DFT results

* Ta on Pt's site in free-standing monolayer 1T-PtSe2: HSE (remark: a hybrid suits the metal reservoir poorly; a lower bound, as the guest's own compounds aren't counted; not checked against measurements) formation energy when neutral (Pt-rich, with Ta from bcc Ta) -0.34 eV, formation energy when neutral (Se-rich, with Ta from bcc Ta) -1.89 eV
* a-InGaZnO4, O atom (bonded to 1 In, 1 Ga and 2 Zn; 3.68 Å from the defect) at interstitial H (charge +1; as a hydroxyl; nearest metals Zn at 2.2 Å, Zn at 2.4 Å, Zn at 2.7 Å, In at 2.7 Å and In at 2.9 Å): r²SCAN (remark: not checked against measurements; a learned potential made the glass; without the cell's charged background, about 0.2 eV higher per unit of positive charge; with the core hole its sign may differ) initial-state O 1s binding-energy shift (relative to its element's mean in the defect-free film) 0.12 eV, initial-state O 1s binding-energy shift (relative to the same atom without the defect) 0.37 eV
* alpha-Al2O3 [R-3c], Al-site Na, most stable configuration of each charge state: HSEsol (remark: not checked against measurements) relaxation volume (charge 0) 9.2 Å³
* organosilicate glass (SiCOH) with one methyl group to each Si (modelled as Si22C22O33H66), one Ne atom, at one cell's lowest site, centred 2.6 Å from the nearest atom of the undisturbed glass, closest contact Ne to H 2.62 Å, at rest: r2SCAN+rVV10 (remark: the glass is a bond-switching model) Bader charge of Ne -0.02 e, largest displacement of an atom of the glass 0.06 Å, strain energy of the glass 0.00 eV
* surface-hydroxylated m-HfO2(-111) (2.3 OH_t and 2.3 OH_br per nm²), surface Hf atom (bonded to 6 O, and to N of the adsorbate; 1.8 Å below the adsorbate-free surface's top heavy atom; one of 2 alike) beside reacted Sn(NMe2)4 (turned into C8H25N4Sn (with H from the slab, on Hf and O)), θ = 0.76 nm⁻²: r2SCAN ΔSCF on r2SCAN+rVV10 geometries (remark: its lab check passed, but had no case like this; its calibration, in a metal, may not carry over; other products may be lower; less sure for a transition metal in a compound) core-level Hf 4f7/2 binding energy (from the vacuum level of the adsorbate-free surface, calibrated to one measured line) 21.47 eV
* 4H-SiC(0001), with one OH on each top Si atom, reaction OH* + BuSH → SBu* + H2O (BuSH = butanethiol), 0.98 nm² cell: r2SCAN+rVV10 (remark: on the hexagonally stacked one of this polytype's two terraces) length of the new Si-S bond in the product 2.18 Å
* amorphous Ga-Zn mixed oxide with a molar Ga-to-Zn ratio of 2:1, O atom (bonded to 1 Ga and 2 Zn; 3.79 Å from the defect) at an O vacancy holding two H (charge +2; as one H on metal and a hydroxyl; the missing O was bonded to 3 Ga; nearest metals Ga at 1.6 Å, Ga at 2.0 Å, Ga at 2.3 Å, Zn at 3.1 Å and Ga at 3.2 Å): LAK on r2SCAN geometries (remark: such values missed their lab check; a learned potential made the glass) quadrupole coupling C_Q of ¹⁷O 4.94 MHz
* amorphous SiO2 with an areal fluorine density of 4.1 atoms/nm², etch step (*O)2SiF2 + CF4(g) → (*O)SiF3 + *OCF3 (CF4 breaking the Si-O back bond), Si center, neighbors before reaction F (1.56 Å), F (1.58 Å), O (1.60 Å) and O (1.61 Å), scission of the 1.61 Å bond, 1.45 nm² cell: r2SCAN+rVV10 (remark: one patch of a glass that a learned potential made; one site of one small amorphous model; the surface is metastable, as it has a lower form) zero-point correction to the activation barrier (from the adsorbed state) -0.02 eV, zero-point correction to the transition-state energy (relative to the separated reactants) -0.01 eV, zero-point correction to the adsorption energy before reaction 0.02 eV, zero-point correction to the reaction energy (from the separated reactants to the product) 0.02 eV